Computed values

Within r²SCAN, a Sc-on-Ba substitution (Sc_Ba) (site 1 of 3) in hexagonal perovskite Ba5Ta4O15 (substitution level 1/5) is found to have a substitution energy E_sub of 2.24 eV.
Ga substituting for Mg in MgLa2SiO6 (R-3) (1 in 7) was studied in GGA-PBEsol, where its substitution energy E_sub equals 4.54 eV.
Within PET-OMat-S (machine-learned potential), a Pt-on-Pd substitution (Pt_Pd) (next to 8 Ag and 4 Pd) in monoclinic Pd4Ag5 (C2/m) (substitution level 1/16) is found to have a substitution energy E_sub of 0.20 eV.
Within r²SCAN, P substituting for C (next to 3 Hf and 3 Zr) in Hf4Zr3C2N5 (Cm) (1 in 6) is found to have a substitution energy E_sub of 1.26 eV.
A Sb-on-Ti substitution (Sb_Ti) in r-TiAl2 (substitution level 1/8) was studied in r2SCAN+SOC (remark: doubtful: it includes the strain energy of another functional's geometry), where its substitution energy E_sub equals 2.97 eV.
Cl substituting for P in HfZrAsP (P63mc) (1 in 8) was studied in r²SCAN, where its substitution energy E_sub equals 2.13 eV.
Within GGA-PBEsol, a Pd-on-Pt substitution (Pd_Pt) in cubic V6PtIn (Pm-3) (substitution level 1/4) is found to have a substitution energy E_sub of 1.28 eV.
Within GGA-PBEsol, a Cu-on-Au substitution (Cu_Au) (11-fold site) in hexagonal Au2Zn3Sn2 (P6_3/mmc) (substitution level 1/12) is found to have a substitution energy E_sub of 0.42 eV.
A Cd-on-Al substitution (Cd_Al) (12-fold site) in monoclinic ZrCu4Al8 (C2/m) (substitution level 1/16) was studied in GGA-PBEsol, where its substitution energy E_sub equals 0.46 eV.
An As-on-Se substitution (As_Se) (site 2 of 4) in trigonal TaWSe2Te2 (P3m1) (substitution level 1/12) was studied in MACE-MPA-0 (machine-learned potential) (remark: doubtful: it includes the strain energy of another functional's geometry), where its substitution energy E_sub equals 1.32 eV.
Within r2SCAN+rVV10, Ge substituting for Al in HfNb2Al2 (P4/mbm) (1 in 12) is found to have a substitution energy E_sub of -1.02 eV.
Within HSE, an In-on-Zn substitution (In_Zn) in orthorhombic Cu2ZnSiS4 (substitution level 1/4) is found to have a substitution energy E_sub of 1.81 eV.
Within r²SCAN, a C-on-N substitution (C_N) in monoclinic GaAlNSb (Cc) (substitution level 1/8) is found to have a substitution energy E_sub of 2.22 eV.
Within r²SCAN, a Ga-on-Ge substitution (Ga_Ge) in rhombohedral Ti2GeN (R-3m) (substitution level 1/7) is found to have a substitution energy E_sub of -0.26 eV.
Within DFT-LDA, an Al-on-In substitution (Al_In) (site 1 of 2) in monoclinic CdIn2S2Se2 (C2) (substitution level 1/10) (remark: doubtful: it includes the strain energy of another functional's geometry) is found to have a substitution energy E_sub of -1.13 eV.
An As-on-P substitution (As_P) in tetragonal Ni5InP (P4/mmm) (substitution level 1/4) was studied in GGA-PBEsol, where its substitution energy E_sub equals 1.22 eV.
A Pt-on-Pd substitution (Pt_Pd) (site 2 of 3) in orthorhombic Ba2Pd4SbBi3 (C222) (substitution level 1/12) was studied in DFT-LDA (remark: doubtful: it includes the strain energy of another functional's geometry), where its substitution energy E_sub equals 0.16 eV.
A Hf-on-Sb substitution (Hf_Sb) in rhombohedral SnSb2Te4 (R-3m) (substitution level 1/8) was studied in MACE-MPA-0 (machine-learned potential) (remark: doubtful: it includes the strain energy of another functional's geometry), where its substitution energy E_sub equals -1.31 eV.
Within MACE-MPA-0 (machine-learned potential), a K-on-Cs substitution (K_Cs) in tetragonal CsO2 (substitution level 1/8) is found to have a substitution energy E_sub of 0.10 eV.
A Cl-on-Se substitution (Cl_Se) (site 2 of 4) in monoclinic Hf2ZrSnSe8 (P2/m) (substitution level 1/16) was studied in r2SCAN+D3(BJ) (remark: doubtful: it includes the strain energy of another functional's geometry), where its substitution energy E_sub equals -1.32 eV.
K substituting for Sr in SrMg4Ge3 (P4/mmm) (1 in 4) was studied in GGA-PBEsol, where its substitution energy E_sub equals 1.18 eV.
An As-on-P substitution (As_P) (site 3 of 5) in monoclinic Mo8P5 (Pm) (substitution level 1/10) was studied in r²SCAN, where its substitution energy E_sub equals 1.20 eV.
A Ga-on-Co substitution (Ga_Co) in tetragonal Ba2CoZnN (P4/mmm) (substitution level 1/6) was studied in PET-OMat-S (machine-learned potential), where its substitution energy E_sub equals 0.22 eV.
Within rMS-RPBEl, an O-on-S substitution (O_S) (next to 4 Sn and 2 Sr) in orthorhombic SrSnS2 (Pmc2_1) (substitution level 1/16) (remark: doubtful: it includes the strain energy of another functional's geometry) is found to have a substitution energy E_sub of -0.81 eV.